With PET-MAD-S 1.6 (machine-learned potential), we obtain for TaNb5Cd3Ag (space group Amm2, orthorhombic) a K_0 of 122 GPa.

With HSE06, we obtain for Nb6WAl (space group Cmmm, orthorhombic) a K_0 of 189 GPa.

With SevenNet-0 (machine-learned potential), we obtain for Zr2Co2NiIr (space group C2/m, monoclinic) a K_0 of 172 GPa.

Calculations on CdHg2Zn3Te6 (space group Pmm2, orthorhombic) with PBEsol yield a K_0 of 46 GPa.

Calculations on MgAg2SnS4 (space group P-42m) with PBEsol yield a K_0 of 61 GPa.

Calculations on Li2HgGeTe4 (space group I-42m) with PBEsol yield a K_0 of 29 GPa.

With HSE06, we obtain for CuAl4 (space group R-3m, rhombohedral) a K_0 of 92 GPa.

Calculations on Ni2SnIn (space group P4/mmm, tetragonal) with PBEsol yield a K_0 of 131 GPa.

With HSE06, we obtain for half-Heusler ZrRuTe a K_0 of 160 GPa.

Calculations on LaNiSb (space group F-43m, cubic) with PET-OMat-S (machine-learned potential) yield a K_0 of 82 GPa.

With PBEsol, we obtain for ZrTiAg (space group P4/mmm) a K_0 of 117 GPa.

Calculations on La6AsP2Sb3 (space group C2/m, monoclinic) with PET-MAD-S 1.6 (machine-learned potential) yield a K_0 of 54 GPa.

With PET-OMat-S+D3(BJ) (machine-learned potential), we obtain for Hg2Zn4TeSSe4 (space group C2, monoclinic) a K_0 of 56 GPa.

With PET-OMat-S+D3(BJ) (machine-learned potential), we obtain for SrCa2O3 (space group P-3m1, trigonal) a K_0 of 102 GPa.

With PET-OMat-S (machine-learned potential), we obtain for Ta3C2As (space group P63/mmc) a K_0 of 237 GPa.

Calculations on Be2Zn4S2TeSe3 (space group C2) with PBEsol yield a K_0 of 70 GPa.

With PET-MAD-S 1.6 (machine-learned potential), we obtain for Li6BiSb (space group Pmmn) (2 + 2 superlattice) a K_0 of 30 GPa.

Calculations on HfRuIBr5 (space group Cm, monoclinic) with rVV10 yield a K_0 of 18 GPa.

With PET-OMAD-S (machine-learned potential), we obtain for BaTiV2O8 (space group P-3m1, trigonal) a K_0 of 73 GPa.

Calculations on TiZn2Sn (space group P4/mmm) with PBEsol yield a K_0 of 107 GPa.

Calculations on Zr2Zn2Al3In (space group Fmmm) with PBEsol yield a K_0 of 109 GPa.

Calculations on Ta5Sn (space group Cmmm, orthorhombic) with PBEsol yield a K_0 of 196 GPa.

With HSE06, we obtain for Hf2InGa (space group P4/mmm, tetragonal) a K_0 of 110 GPa.

With vdW-DF3-opt2, we obtain for NaLiZrF6 (space group P312, trigonal) a K_0 of 53 GPa.